Simulation summary

Within rev-vdW-DF2//r²SCAN+rVV10, the reaction C3H8(g) → CH(CH3)2* + H* (dissociative adsorption; CH(CH3)2 goes to the Si atom and H to the C atom) at two bonded surface atoms (bare Si and bare C) on otherwise hydrogen-covered 4H-SiC(11-20) (lateral cell area of 1.07 nm²) (remark: not checked against measurements) is found to have an adsorption energy before reaction (negative if bound) of -0.40 eV and a reaction energy (from the separated reactants to the product) of -2.24 eV.

Within HSE06 + Boltzmann transport with a constant relaxation time, Li2PtGa (F-43m) (structure optimized with r2SCAN) (remark: the same calculation in r2SCAN missed its lab check on Hall coefficients for a constant mean free path; the mean Hall coefficient's sign depends on the scattering that is assumed) is found to have an ordinary weak-field Hall coefficient at 295 K (negative if electron-like) of 0.618 ×10⁻¹⁰ m³/C.

Within r²SCAN on r²SCAN+rVV10 geometries, the reaction Si-O + H2O → Si-OH + H-O of one molecule with one Si-O bond in amorphous CaMgSi2O6 (mean over 3 typical bonds) (remark: the same calculation in r2SCAN+rVV10 missed its lab check on reaction energies; a learned potential made the glass; the search is unsure in glasses with a metal; at some sites the attacked bond doesn't fully break; at some sites it includes a lasting rearrangement of the glass) is found to have a reaction energy (from the free gas and the empty glass, negative if favourable) of 0.39 eV.

the [1-210]-tilt symmetric grain boundary on (10-11) in hcp-Ru was studied in PBEsol + Landauer transport (remark: the same calculation in r2SCAN missed its lab check), where its specific resistance equals 0.283 fΩ m², its mean electron reflection probability equals 31.4 % and its Landauer conductance per area equals 1.109 ×10¹⁵ S/m².

Within r²SCAN+rVV10, monoclinic (P21/c) Hf0.5Zr0.5O2 with Er on 6.25% of the cation sites and compensating vacancies on 1.56% of the O sites (stress-free, one quasi-random Hf15Zr15Er2O63 cell) is found to have a mean Bader charge of Er of 2.21 e, a mean Bader charge of Hf of 2.72 e, a mean Bader charge of Zr of 2.68 e and a mean Bader charge of O of -1.36 e.

A Ga atom (bonded to 5 O at 1.84 to 2.10 Å) in a-InGaZnO (In:Ga:Zn = 4:2:3) (quenched structure 2, no defects) was studied in LAK on r²SCAN geometries (remark: such values missed their lab check; a learned potential made the glass), where its quadrupole coupling C_Q of ⁷¹Ga equals 13.7 MHz.

Within RPBE//PBE0-D3(BJ), the gas-phase reaction Zn(C2H5)Br → ZnHBr + C2H4 (remark: not checked against measurements) is found to have a reaction enthalpy at 298 K of 90.8 kJ/mol.

The initial uptake of (2,4-dimethylpentadienyl)(ethylcyclopentadienyl)ruthenium after the inhibitor butylphosphonic acid (100 Pa; a full layer wherever it stays) on bare TiN(100) versus amorphous SiO2 with 4.1 OH per nm² (precursor pressure at the surface 10 Pa) was studied in transition-state theory on r²SCAN+rVV10 (no better than guessing on published processes) (remark: this method missed its lab check on sticking probabilities; first steps on ideal surfaces, not a film's selectivity; one patch of a glass that a learned potential made; the slab has a lower form; this approach missed its lab check on selectivity; uptake on SiO2 is rough; uptake on TiN(100) may be too low), where its log10 of the uptake rate on TiN(100) over that on SiO2 (150 °C) equals -88.6, its log10 of the uptake rate on TiN(100) over that on SiO2 (250 °C) equals -71.1 and its log10 of the uptake rate on TiN(100) over that on SiO2 (350 °C) equals -58.9.

Within r²SCAN+rVV10, an isolated slab with 8 metal-atom layers built from bulk ferroelectric Pca21 HfO2 in the (101) orientation (bulk P ∥ c, 1×2 cell, 3 × [OH⁻(ads) on the +P face, H⁺(ads) on the −P face] per 73 Å² cell) (remark: not checked against measurements) is found to have a mean bond length of O bound to 2 cations (at the polarization's negative face) of 1.99 Å, a mean Bader charge of O bound to 2 cations (at the polarization's negative face) of -1.28 e, a mean bond length of O bound to 3 cations (at the polarization's negative face) of 2.12 Å, a mean Bader charge of O bound to 3 cations (at the polarization's negative face) of -1.32 e, a mean bond length of OH bound to 1 cation (at the polarization's negative face) of 1.99 Å and a mean Bader charge of OH bound to 1 cation (at the polarization's negative face) of -0.68 e.

antipolar orthorhombic (Pbca) ZrO2 with Y on 6.25% of the cation sites and compensating vacancies on 1.56% of the O sites (clamped to the polar phase's (001) plane at -3% biaxial strain, in its own lowest orientation, one quasi-random Zr30Y2O63 cell) was studied in r²SCAN+rVV10, where its volume per cation site equals 33.56 Å³ and its mean in-plane stress (positive if tensile) equals -3.8 GPa.

the transition state for gas-phase ligand exchange between HfI4 and Si2H6 to give HfHI3 and SiH3SiH2I (singlet PES) was studied in ωB97X-D3(BJ), where its Si-I distance (forming bond) equals 2.69 Å and its Si-I Mayer bond order (forming bond) equals 0.69.

Within transition-state theory on ωB97M-V//r²SCAN+rVV10, the reaction O-SiMe2(NMe2)* + NH2 → O-SiMe(NMe2)(CH2)* + NH3 (hydrogen abstraction by a radical; following O-H* + SiMe2(NMe2)2 → O-SiMe2(NMe2)* + HNMe2; the grafted Si is bonded to one O of the surface) on alpha-cristobalite SiO2 (101) surface, single silanol coverage 4.9 /nm² (lateral cell area of 1.63 nm²) (remark: not checked against measurements; depends on whether the radical takes a hydrogen bond) is found to have a log10 of the rate constant of crossing the barrier in s⁻¹ (from the adsorbed state, 300 °C) of 7.6.